Computed values

lonsdaleite elemental silicon, -3.6% biaxial strain in the (11-20) plane, other dimensions held | mBJ | calculated direct band gap: 1.470 eV; vs experimental value: unstrained Si (Fd-3m): smallest direct gap = 3.5 eV (298 K, at zone centre)